DFT results

In experiments on BN (phase not stated), the static permittivity is 7.1 (298 K, from infrared measurement). We ran r2SCAN+D4 on BN [P42/mnm] and found that its total (electronic + ionic) dielectric constant is 7.1. We ran r2SCAN+rVV10 on CaTaO$_{2}$N [No. 19] and found that its total (electronic + ionic) dielectric constant is 76.5. When Ba$_5$O$_6$ [Cm, #8] is calculated with r2SCAN meta-GGA, the ε$_∞$ is 3.83, the lowest zone-centre optical mode frequency is 43 cm⁻¹, the highest phonon frequency at Γ with the non-analytical term correction is 931 cm⁻¹ and the mean polar phonon frequency is 116 cm⁻¹. In the lab, As2O3 (monoclinic, P21/c) shows a formation enthalpy of -653 kJ/mol (298 K). When As$_2$O$_3$ [Cc, #9] is calculated with r2SCAN+rVV10, the E$_f$ is -1.29 eV per atom.